Simulation summary

| formula | space group | method | remark | top optical phonon [cm-1] |
|---|---|---|---|---|
| Ba4SeTe3 | Pmmm | r2SCAN | without LO-TO splitting | 121 |